Computed values

[PET-OMat-S (machine-learned potential)] AlB2N2P (space group I-4m2), (100) facet, 5.9 Å film (remark: doubtful: the cells may differ in a second way, such as a distortion that only some of them made, so their differences needn't come from the stated change): γ_surf = 0.8 J/m²
[BLYP] Pt2Zn4AlSi (space group P-6m2), (11-20) facet, 8.4 Å film (remark: doubtful: it includes the strain energy of another functional's geometry): γ_surf = 0.8 J/m²
[HSE03] Ga4BNP4 (space group Cm), (010) facet, 5.4 Å film: calculated band-gap energy = 0.9 eV
[r²SCAN] Pb2Cd2SnSe5 (space group R-3m), (11-20) facet, 8.4 Å film: mean nearest-neighbour (NN) spacing = 2.721 Å, slab thickness d between the centres of the outermost atoms = 7.000 Å, shortest interatomic distance d_min = 2.633 Å
[HSE06] Sn2Ge3C (space group Cm): cell volume per atom = 22 A^3/atom
[r2SCAN+rVV10] InGaSeTe (space group P63mc): cell volume per atom = 30 A^3/atom
[HSE06] MgCd3SeTe3 (space group R3m), point defect V_Se[0], 32-atom cell: calculated largest energy gap near the Fermi level = 1.737 eV, calculated highest occupied to lowest unoccupied eigenvalue gap = 1.737 eV
[rev-vdW-DF2] Pt7SnSb2 (space group I4/mmm), (100) facet, 7.9 Å film: work function φ = 4.8 eV
[LDA] SnPt2S4Se2 (space group P3m1), neutral S vacancy (site 2 of 4), 36-atom cell, from the pure elements (remark: doubtful: it includes the strain energy of another functional's geometry): ΔE_f = 2.2 eV
[r²SCAN] ZrCr2Al4 (space group I4/mmm), (101) surface, 11.8 Å film: mean nearest-neighbour (NN) spacing = 2.485 Å, slab thickness d between the centres of the outermost atoms = 10.49 Å, shortest interatomic distance d_min = 2.137 Å
[HSE12s] body-centered cubic Mo, point defect Sc_Mo, 1 in 32 (remark: doubtful): density of states within about 0.4 eV of the Fermi energy = 0.433 states/eV per atom
[r²SCAN] La3Pt4Zn2Cd2 (space group Imm2): ΔE_f = -0.9 eV atom⁻¹
[r²SCAN] BiIn3S6 (space group P21/m), (010) facet, 3.9 Å film: E_vac − E_CBM = 4.1 eV
[mBEEF] NbSe4 (space group P4/mcc), (100) facet, 17.6 Å film: density of states within about 0.2 eV of the Fermi energy = 0.273 states/eV per atom
[r²SCAN] YCu6Ge2 (space group P4/mmm), point defect B_i[0], 36-atom cell: largest host-atom relaxation distance = 0.492 Å
[TM] c-Hf3N4, point defect Er_Hf, 1 in 12 (remark: doubtful): net spin magnetic moment per cell = 3.187 Bohr magnetons, max. atomic spin moment m_s = 2.906 Bohr magnetons